DFT results

Formula	Space group	System	Method	Remark	Result
Ga4Sb3PS4	Cm	-	PET-OMat-S (machine-learned potential)	doubtful: it relaxed to a cell whose proportions differ from the given one's by over 8%	cell volume per atom 26.2 A^3/atom
HgCu3S3Te	P3m1	-	GGA-PBEsol	-	C33 143.5 GPa; C44 14.63 GPa; ν (Hill average) 0.408; longitudinal sound velocity vl (polycrystalline) 3.940 km s⁻¹; transverse acoustic velocity vT in polycrystalline form 1.556 km s⁻¹; Debye temperature (elastic) 192.4 K
Mn2Co3Ga	P-3m1	-	MACE-MPA-0 (machine-learned potential)	-	lowest optical phonon frequency at Γ (imaginary shown as negative) 98.50 cm-1
UCuAs2	P4/nmm	-	r2SCAN meta-GGA	-	cell volume per atom 18.9 A^3/atom
Cs2Li4ReO6	P-3m1	-	GGA-PBEsol	-	incompressibility 60 GPa
MnSb4Se7	C2/m	FM configuration	r2SCAN meta-GGA	-	magnetic moment 0.42 μ_B/atom
CrGa	P213	-	PBEsol+DMFT	not the ground state	largest screened d-shell local moment in the paramagnetic phase 1.590 Bohr magnetons; highest instantaneous on-site magnetic moment of the d electrons 2.597 Bohr magnetons; quasi-particle mass in units of the bare band mass 2.993
InBi (indium bismuthide)	P4/nmm	+1.5% isotropic strain within the (100) plane	GGA-PBEsol	-	lowest optical phonon frequency at Γ (imaginary shown as negative) 39.63 cm-1
Nb2Mn3Al	P4/mmm	-	GGA-PBEsol	-	calculated Eg 0.00 eV
IrPd3	Pm-3m	-	r²SCAN+rVV10	-	calculated Eg 0.00 eV
Ir2AgCuAl6	P3m1	in the Ni2AgCuAl6 lattice	GGA-PBEsol	-	near-Fermi-level density of states (DOS, window half-width ≈ 0.2 eV) 0.254 states/eV per atom
SnWO5	C2	+3% [010] uniaxial strain	evGW@r²SCAN	-	calculated min. direct gap 4.857 eV
C6H14Fe2N4O4Te2	P-1	-	rVV10	-	hole conductivity effective mass (directional harmonic mean) 1.629 m₀; shear modulus (VRH average) 4.37 GPa; Hill-averaged Young's modulus 11.68 GPa; ν (Hill average) 0.337
HgInTeI	P3m1	+0.8% isotropic strain within the (0001) plane	DFT-LDA	-	cell volume per atom 34.6 A^3/atom
TaTi4W5	P4/mmm	-	HSE06 hybrid DFT	-	formation energy per atom 0.15 eV/atom
Zr5Cu3	P4/mmm	(001) in-plane biaxial strain of +1.5%, no out-of-plane cell relaxation	EAM (force field)	-	E(ε) − E(0) 5.726 meV atom⁻¹; average in-plane stress (σxx + σyy)/2 (tensile > 0) 3.168 GPa